Simulation summary

DFT (r2SCAN) run on orthorhombic Ba2Fe2O5 (dibarium ferrite) (Ama2) finished: ferromagnetic stabilization energy relative to the lowest competing magnetic order = -297 meV per magnetic atom
DFT (r2SCAN) run on Na9Li4Fe3Zr3Ti5O27 (P3) finished: ferromagnetic stabilization energy relative to the lowest competing magnetic order = -410 meV per magnetic atom
DFT (r2SCAN) run on orthorhombic Co2 Cu3 La1 (Cmmm) finished: ferromagnetic stabilization energy relative to the lowest competing magnetic order = -43 meV per magnetic atom
DFT (r2SCAN) run on monoclinic Na2 Se8 Ti5 (C2/m) finished: ferromagnetic stabilization energy relative to the lowest competing magnetic order = 8 meV per magnetic atom
DFT (r2SCAN) run on rhombohedral O3 Ru1 Tl1 (R-3) finished: ferromagnetic stabilization energy relative to the lowest competing magnetic order = -253 meV per magnetic atom
DFT (r2SCAN) run on tetragonal Cu1 Ga3 V4 (P-4m2) finished: ferromagnetic stabilization energy relative to the lowest competing magnetic order = -82 meV per magnetic atom
DFT (r2SCAN) run on rhombohedral C2 Cr4 N1 Nb1 (R-3m) finished: ferromagnetic stabilization energy relative to the lowest competing magnetic order = -233 meV per magnetic atom
DFT (r2SCAN) run on monoclinic Ba3 Mn3 O7 (Cc) finished: ferromagnetic stabilization energy relative to the lowest competing magnetic order = -115 meV per magnetic atom
DFT (r2SCAN) run on cubic Fe4 Pd1 Rh3 (Im-3m) finished: ferromagnetic stabilization energy relative to the lowest competing magnetic order = 36 meV per magnetic atom
r2SCAN+U run on rhombohedral Ca4 O5 Ti1 (R-3m) finished: ferromagnetic stabilization energy relative to the lowest competing magnetic order = -89 meV per magnetic atom
r2SCAN+U run on triclinic Ga3 O6 V1 (P-1) finished: ferromagnetic stabilization energy relative to the lowest competing magnetic order = -15 meV per magnetic atom
r2SCAN+rVV10 run on monoclinic O6 Re1 U1 (P21/m) finished: ferromagnetic stabilization energy relative to the lowest competing magnetic order = -16 meV per magnetic atom
DFT (r2SCAN) run on cubic Co3 Mo1 N4 (P-43m) finished: ferromagnetic stabilization energy relative to the lowest competing magnetic order = -119 meV per magnetic atom
DFT (r2SCAN) run on tetragonal Au1 F6 Li2 (P42/mnm) finished: ferromagnetic stabilization energy relative to the lowest competing magnetic order = -28 meV per magnetic atom
DFT (r2SCAN) run on cubic Cu8 Ga3 Ti5 (Pm-3m) finished: ferromagnetic stabilization energy relative to the lowest competing magnetic order = 24 meV per magnetic atom
DFT (r2SCAN) run on orthorhombic Al3 Fe2 Pd1 (Pmmm) finished: ferromagnetic stabilization energy relative to the lowest competing magnetic order = -34 meV per magnetic atom
r2SCAN+U run on monoclinic Co1 Cu1 F7 Na2 (C2/c) finished: ferromagnetic stabilization energy relative to the lowest competing magnetic order = -37 meV per magnetic atom
r2SCAN+U run on monoclinic VOF (vanadium(III) oxyfluoride) (P2/m) finished: ferromagnetic stabilization energy relative to the lowest competing magnetic order = -56 meV per magnetic atom
r2SCAN+rVV10 run on triclinic Fe1 Li1 Se2 (P1) finished: ferromagnetic stabilization energy relative to the lowest competing magnetic order = -414.8 meV per magnetic atom
DFT (r2SCAN) run on orthorhombic Nb1 O4 Os1 (Pnc2) finished: ferromagnetic stabilization energy relative to the lowest competing magnetic order = -34 meV per magnetic atom
DFT (r2SCAN) run on rhombohedral Ca2 Cd1 Mg3 Ni1 S7 (R3m) finished: ferromagnetic stabilization energy relative to the lowest competing magnetic order = -8 meV per magnetic atom
r2SCAN+rVV10 run on orthorhombic Cu2 Hf1 Mn1 S4 (Pmn21) finished: ferromagnetic stabilization energy relative to the lowest competing magnetic order = -148.8 meV per magnetic atom
r2SCAN+rVV10 run on triclinic Fe2(S2)(SO4)2·22H2O (P-1) finished: ferromagnetic stabilization energy relative to the lowest competing magnetic order = -68 meV per magnetic atom
DFT (r2SCAN) run on monoclinic Al2 Cu2 O5 (C2/m) finished: ferromagnetic stabilization energy relative to the lowest competing magnetic order = -20.4 meV per magnetic atom